Mg2SrH6 (P-31m, No. 162), (11-20)-plane biaxial strain: -1.5%; hybrid DFT (HSE06); calculated smallest direct gap 4.018 eV; energy relative to the unstrained cell 1.266 meV/atom; mean in-plane stress, positive in tension -1.055 GPa
ellisite (Tl3AsS3), at the lattice parameters of Tl3SbS3; DFT (r2SCAN); calculated smallest direct gap 1.638 eV
Mg2Cd4Se5Te (P3m1, No. 156), P = 0.5 GPa; evGW0@r2SCAN; calculated smallest direct gap 1.408 eV
ordered Sn0.25Si0.75O2 (Cmmm, No. 65), at the lattice parameters of GeSi3O8; vdW-DF2; calculated smallest direct gap 3.651 eV
Bi2BaS4 (R-3m, No. 166), at the lattice parameters of SrBi2S4; DFT-LDA; calculated smallest direct gap 0.686 eV
PbF3 (Fm-3m), on the lattice of SnF3; DFT (r2SCAN); calculated smallest direct gap 2.550 eV
HfSr6O8 (Fm-3m, No. 225); evGW0@r2SCAN; calculated smallest direct gap 5.580 eV
CsLiZnSe2 (I-4m2), on the lattice of CsLiZnS2; hybrid DFT (HSE06); calculated smallest direct gap 3.408 eV